Calculated properties

W4S6TeSe (P1) / GLLB-SC / computed band gap: 1.46 eV
Ga4P3As (I-42m) / DFT (PBEsol) / average volume per atom: 20.7 Å^3/atom
C16H22O8 (P-1) / rVV10 / computed minimum direct energy gap: 2.625 eV
Ge5SnS5Se (P3m1), at a pressure of 6 GPa / r2SCAN meta-GGA / average volume per atom: 19.4 Å^3/atom
In7P3As3Sb (Imm2), +3.38% shear strain between [100] and [001] / r2SCAN meta-GGA / computed minimum direct energy gap: 0.188 eV
PtCu3Al4 (P4/mmm) / optB88-vdW / electronic DOS in a window of about ±0.2 eV centered on the Fermi energy: 0.233 states/eV per atom
Ir3Au5 (P4/mmm) / vdW-DF-C09 / formation energy from the elements: 0.41 eV per atom
ZrTiN2 (C2), biaxial ε_∥ = -4.5%, (010) plane / HSEsol / electronic DOS in a window of about ±0.4 eV centered on the Fermi energy: 0.287 states/eV per atom
Ti3GaC (Pm-3m), -1.5% biaxial strain in the (001) plane / DFT-LDA / electronic DOS in a window of about ±0.2 eV centered on the Fermi energy: 0.630 states/eV per atom
Pt5S8Se2 (P-3m1), +3% uniaxial deformation along [1-100] / HSE06+D3 / computed minimum direct energy gap: 1.347 eV / energy difference ΔE with respect to the unstrained lattice: 8.812 meV atom⁻¹ / longitudinal stress in uniaxial tension (+) or compression (−): 5.092 GPa
Rb2Li2RhO4 (C2/m) / DFT (PBEsol) / net spin moment: 0.11 μ_B/atom
RhInCu2 (Pmm2) / WC / formation energy from the elements: 0.03 eV per atom
CdGa2O4 (P-42m) / rSCAN (remark: doubtful) / harmonic average of the effective mass of holes over crystal directions: 0.850 m0
Ag2Zn3In3 (R32), lattice fixed to that of Ag2Zn3Al3 / DFT (PBEsol) / electronic DOS in a window of about ±0.2 eV centered on the Fermi energy: 0.143 states/eV per atom
MnNiGe4 (P4/mmm) / r2SCAN meta-GGA / formation energy from the elements: 0.03 eV per atom
SrCaF4 (P4/mmm), -1% biaxial strain in the (001) plane / r²SCAN+D4 / computed minimum direct energy gap: 7.648 eV
cubic perovskite TiLaO3 / SCAN / electronic DOS in a window of about ±0.2 eV centered on the Fermi energy: 0.412 states/eV per atom
Ru2Pt2PdMn2Ni (C2/m) / r²SCAN+rVV10 (remark: doubtful) / formation energy from the elements: -0.14 eV per atom
GeClF3 (Cmc21), at 3 GPa / HSE06+D3 / conduction-band effective mass: 0.59 m0
Cd3ZnSTeSe2 (Amm2) / DFT-LDA / formation energy from the elements: -0.49 eV per atom
Sc2Al3SiGe (P-1), biaxial ε_∥ = +4.5%, (001) plane / r2SCAN meta-GGA / cell parameter a: 5.457 angstrom / cell length b: 7.870 angstrom / c: 7.596 angstrom / volumetric mass density: 3.494 g/cm³ / nearest-neighbor distance averaged over all atoms: 2.620 angstrom / minimum first-shell coordination distance d_min of Ge: 2.438 angstrom
Ni2Ge3Si (Aem2), at a pressure of 6 GPa / r2SCAN meta-GGA / electronic DOS in a window of about ±0.4 eV centered on the Fermi energy: 0.325 states/eV per atom
Ta5Al (Cmmm), +2.25% uniaxial strain along [010], other dimensions held / MACE-MPA-0 (machine-learned potential) / energy difference ΔE with respect to the unstrained lattice: 7.237 meV atom⁻¹ / longitudinal stress in uniaxial tension (+) or compression (−): 5.687 GPa
InSeO3H (P-1), lattice fixed to that of InSeO3F / HSE06 hybrid DFT / computed band gap: 3.74 eV